DFT results

optB88-vdW predicts that Ta substituting for Hf in MgHfZrZn (space group P4mm) (1 in 8) (remark: doubtful: it includes the strain energy of another functional's geometry) has an energy of substitution of 0.58 eV.

HSE06 gives a (110)-oriented surface of tetragonal Pt3Ag5 (space group P4/mmm) (thickness t = 9.9 Å) an electron work function of 4.65 eV.